Simulation summary

1. Mn3As2 in Pn-3m: r2SCAN+rVV10 ρ 5.25 g/cm3, E_compound − E_competing phases 103 meV atom⁻¹, cohesive energy per atom 3.61 eV atom⁻¹
2. CsTaB6O12 in P-31c: r2SCAN+rVV10 ρ 3.83 g/cm3, cohesive energy per atom 6.74 eV atom⁻¹
3. HfPb in Fm-3m: r2SCAN+rVV10 ρ 12.72 g/cm3, cohesive energy per atom 4.84 eV atom⁻¹, DOS at E_F 0.237 per eV per atom
4. KWB3O8 in P1: r2SCAN ρ 3.56 g/cm3, E_compound − E_competing phases 82 meV atom⁻¹, cohesive energy per atom 6.28 eV atom⁻¹
5. HfTi2B4 in P-4m2: r2SCAN ρ 7.31 g/cm3, cohesive energy per atom 6.71 eV atom⁻¹, DOS at E_F 0.337 per eV per atom
6. Cu2MgGeSe4 in Pc: r2SCAN+rVV10 ρ 5.01 g/cm3, E_compound − E_competing phases 32 meV atom⁻¹, cohesive energy per atom 3.68 eV atom⁻¹
7. LiLaGe2 in Pnma: r2SCAN ρ 5.58 g/cm3, E_compound − E_competing phases -67 meV atom⁻¹, cohesive energy per atom 4.10 eV atom⁻¹, DOS at E_F 0.25 per eV per atom
8. KHfF5 in C2/c: r2SCAN ρ 4.56 g/cm3, E_compound − E_competing phases 16 meV atom⁻¹, cohesive energy per atom 5.50 eV atom⁻¹
9. HgSnI2 in P-3m1: r2SCAN+rVV10 ρ 5.02 g/cm3, E_compound − E_competing phases 268 meV atom⁻¹, cohesive energy per atom 1.90 eV atom⁻¹
10. HfGeTe4 in Cmc21: r2SCAN+rVV10 ρ 7.10 g/cm3, cohesive energy per atom 3.99 eV atom⁻¹; vs measured: density 7.35 g/cm³ (orthorhombic, 113 K, X-ray density)
11. Rb4Sr2Sb2O in I4/mmm: PBEsol ρ 4.51 g/cm3
12. ReTcZn in P-3m1: r2SCAN ρ 13.44 g/cm3, E_compound − E_competing phases 39 meV atom⁻¹, cohesive energy per atom 5.12 eV atom⁻¹, DOS at E_F 0.56 per eV per atom
13. CaMg2Ni2 in I4/mmm: r2SCAN ρ 3.62 g/cm3, E_compound − E_competing phases 106 meV atom⁻¹, cohesive energy per atom 3.00 eV atom⁻¹, DOS at E_F 0.46 per eV per atom
14. Cd2P3Cl in C2/c: r2SCAN+rVV10 ρ 4.40 g/cm3, E_compound − E_competing phases -8 meV atom⁻¹, cohesive energy per atom 2.93 eV atom⁻¹
15. Rh2Ir7C in R3m: r2SCAN ρ 19.47 g/cm3, cohesive energy per atom 6.71 eV atom⁻¹, DOS at E_F 0.902 per eV per atom
16. K2MgPd2 in P4/nmm: r2SCAN ρ 2.80 g/cm3, E_compound − E_competing phases 51 meV atom⁻¹, cohesive energy per atom 2.62 eV atom⁻¹, DOS at E_F 0.40 per eV per atom
17. PdSe2 in C2/c: optB86b-vdW ρ 7.23 g/cm3, E_compound − E_competing phases 9 meV atom⁻¹, DOS at E_F 0.22 per eV per atom; vs measured: PdSe2 (distorted pyrite-type orthorhombic, Pbca): density 6.77 g/cm³
18. Pt6HgIn5 in Imm2: r2SCAN ρ 13.09 g/cm3, E_compound − E_competing phases 28 meV atom⁻¹, cohesive energy per atom 4.41 eV atom⁻¹, DOS at E_F 0.30 per eV per atom
19. CsCaLu(CN2)F4 in Pnma: r2SCAN ρ 3.96 g/cm3, E_compound − E_competing phases 73 meV atom⁻¹, cohesive energy per atom 5.50 eV atom⁻¹
20. SnVS2 in P63/mmc: r2SCAN ρ 4.98 g/cm3, E_compound − E_competing phases 92 meV atom⁻¹, cohesive energy per atom 4.29 eV atom⁻¹, DOS at E_F 0.35 per eV per atom
21. Rb2SrBeI6 in Pnma: r2SCAN ρ 3.52 g/cm3, E_compound − E_competing phases 42 meV atom⁻¹, cohesive energy per atom 2.92 eV atom⁻¹
22. KSn2I5 in I4/mcm: r2SCAN+rVV10 ρ 5.02 g/cm3, E_compound − E_competing phases 4 meV atom⁻¹, cohesive energy per atom 2.70 eV atom⁻¹
23. α-MgCl2 in R-3m: optB86b-vdW ρ 2.36 g/cm3, E_compound − E_competing phases -985 meV atom⁻¹; vs measured: density 2320 kg/m³ (hexagonal, 298 K)
24. Ca2CoGa4Ge2 in I4/mmm: r2SCAN ρ 5.49 g/cm3, E_compound − E_competing phases 36 meV atom⁻¹, cohesive energy per atom 3.56 eV atom⁻¹, DOS at E_F 0.23 per eV per atom